Calculations on a recoil event initiated on the nitrogen sublattice of BN in #216 (single 32.6 eV recoil event, 4 B nearest neighbours, 184-atom supercell at 0 K, initial velocity ~3° from [111] and 68° from the vector to one of those neighbours, aimed to miss the B atom 4.7 Å ahead by 0.2 Å) with DFT (r2SCAN) (remark: not checked against measurements) yield an energy stored in the relaxed damage of 14.58 eV.